Computed values

beta-Ga2O3 [C2/m], (Al_{Ga}–V_{O}) defect complex, on the Ga site with 6 O neighbours at a mean 2.00 Å and the O site with 4 Ga neighbours at a mean 2.01 Å, net spin 0 μB at charge +2 and 1 μB at charge +1, in a metastable form at charge +1; DFT-r2SCAN (remark: one charge is never the lowest (negative U); it has rearranged away from the named sites; the pair isn't bound at some charges; the host also self-traps holes; such energies were too low in their lab check); vertical transition energy for radiative hole capture, initial charge state +1 2.06 eV
GaAs, Pd_{Ga}, net spin 3 μB at charge 0 and 2 μB at charge -1; DFT-r2SCAN (remark: the spin is unsure; such energies were too low in their lab check); vertical emission energy for radiative electron capture at charge state 0 0.41 eV; Franck-Condon photoionization energy for electron release from charge -1 0.66 eV; vertical transition energy for radiative hole capture, initial charge state -1 0.30 eV; vertical excitation energy from the VBM to the defect level, initial charge state 0 0.55 eV
monoclinic ZrO2 [P21/c], Ir_{Zr}, net spin 3 μB at charge +2 and 2 μB at charge +1; DFT-HSE06 (remark: the spin is unsure; such energies were too low in their lab check); vertical emission energy for radiative electron capture at charge state +2 3.32 eV; Franck-Condon photoionization energy for electron release from charge +1 5.01 eV
diamond cubic Si [Fd-3m], Pt on Si's site next to interstitial C, net spin 1 μB at charge +1 and 0 μB at charge 0, in a metastable form at charge +1; DFT-r2SCAN (remark: the same atoms are lower as another defect; the spin is unsure; such energies were too low in their lab check); vertical emission energy for radiative electron capture at charge state +1 0.69 eV; vertical excitation energy from the VBM to the defect level, initial charge state +1 0.08 eV
monoclinic HfO2, (Ca_{Hf}–F_{i}) defect complex, net spin 0 μB at charge -1 and 1 μB at charge -2; DD-r2SCAN (remark: the same atoms are lower as another defect; a lower electronic state was found; it has rearranged away from the named sites; one charge is never the lowest (negative U); the host also self-traps holes; such values missed their lab check); vertical transition energy for radiative hole capture, initial charge state -2 0.05 eV
ZrHfO4 [Pc], (Mg_{Hf}–H_{i}) defect complex, net spin 1 μB at charge 0 and 0 μB at charge -1, in a metastable form at charge 0; DFT-HSE06 (remark: one charge is never the lowest (negative U); such energies were too low in their lab check); vertical emission energy for radiative electron capture at charge state 0 3.09 eV
AlN, Pd_{Al}, net spin 1 μB at charge +2 and 2 μB at charge +1; DFT-r2SCAN (remark: one charge would lose its carrier to a band; such energies were too low in their lab check); vertical emission energy for radiative electron capture at charge state +2 4.50 eV; vertical excitation energy from the VBM to the defect level, initial charge state +2 0.40 eV
4H-SiC [P63mc], B on C's site next to a vacancy of Si, on the hexagonal site of Si and the quasi-cubic site of C, net spin 2 μB at charge -1 and 1 μB at charge -2; HISS (remark: the same atoms are lower as another defect; such values missed their lab check); vertical emission energy for radiative electron capture at charge state -1 0.48 eV; Franck-Condon photoionization energy for electron release from charge -2 1.33 eV; vertical transition energy for radiative hole capture, initial charge state -2 2.35 eV; vertical excitation energy from the VBM to the defect level, initial charge state -1 3.20 eV
HfSiO4 [I41/amd], N on O's site, net spin 1 μB at charge +2 and 0 μB at charge +1, in a metastable form at charge +2; DFT-r2SCAN (remark: one charge is never the lowest (negative U); the same atoms are lower as another defect; the spin is unsure; such energies were too low in their lab check); vertical emission energy for radiative electron capture at charge state +2 4.49 eV; vertical excitation energy from the VBM to the defect level, initial charge state +2 1.51 eV
theta-Al2O3, V_{O}, on the O site with 3 Al neighbours at a mean 1.79 Å, net spin 1 μB at charge +1 and 0 μB at charge 0, in a metastable form at charge +1; HISS (remark: one charge is never the lowest (negative U); such values missed their lab check); vertical emission energy for radiative electron capture at charge state +1 2.68 eV; Franck-Condon photoionization energy for electron release from charge 0 5.98 eV; vertical transition energy for radiative hole capture, initial charge state 0 1.85 eV; vertical excitation energy from the VBM to the defect level, initial charge state +1 5.15 eV
rutile SnO2 [P42/mnm], Cu_{Sn}, net spin 3 μB at charge 0 and 2 μB at charge -1; DD-r2SCAN (remark: the spin is unsure; such values missed their lab check); vertical emission energy for radiative electron capture at charge state 0 1.34 eV; Franck-Condon photoionization energy for electron release from charge -1 3.66 eV; vertical transition energy for radiative hole capture, initial charge state -1 0.33 eV; vertical excitation energy from the VBM to the defect level, initial charge state 0 2.64 eV
c-BAs, H_{i}, net spin 0 μB at charge +1 and 1 μB at charge 0; DFT-HSE06 (remark: such energies were too low in their lab check); vertical emission energy for radiative electron capture at charge state +1 0.86 eV; Franck-Condon photoionization energy for electron release from charge 0 1.40 eV; vertical transition energy for radiative hole capture, initial charge state 0 0.43 eV; vertical excitation energy from the VBM to the defect level, initial charge state +1 0.96 eV
diamond (C), Cd_{C}, net spin 2 μB at charge 0 and 1 μB at charge -1; DD-r2SCAN (remark: such values missed their lab check); vertical emission energy for radiative electron capture at charge state 0 2.76 eV; Franck-Condon photoionization energy for electron release from charge -1 3.01 eV; vertical transition energy for radiative hole capture, initial charge state -1 2.58 eV; vertical excitation energy from the VBM to the defect level, initial charge state 0 2.83 eV
hexagonal La2O3 [P-3m1], Sb_{La}, net spin 0 μB at charge 0 and 1 μB at charge -1; DD-r2SCAN (remark: one charge is never the lowest (negative U); the host also self-traps holes; such values missed their lab check); vertical transition energy for radiative hole capture, initial charge state -1 2.93 eV
zinc-blende CdTe [F-43m], Re on Cd's site, net spin 1 μB at charge +2 and 0 μB at charge +1; HISS (remark: such values missed their lab check); vertical emission energy for radiative electron capture at charge state +2 1.31 eV; Franck-Condon photoionization energy for electron release from charge +1 1.73 eV; vertical transition energy for radiative hole capture, initial charge state +1 0.12 eV; vertical excitation energy from the VBM to the defect level, initial charge state +2 0.54 eV
Ge, Pd_{Ge}, net spin 1 μB at charge +1 and 0 μB at charge 0; HISS (remark: the spin is unsure; such values missed their lab check); vertical emission energy for radiative electron capture at charge state +1 0.82 eV; vertical excitation energy from the VBM to the defect level, initial charge state +1 0.25 eV